CsBa2I5 (P21/c): calculated and measured properties

### Density
| source | value | notes |
|---|---|---|
| r2SCAN+rVV10 | 4.8 g/cm³ | calculated |
| measured | 4.8 g/cm³ | - |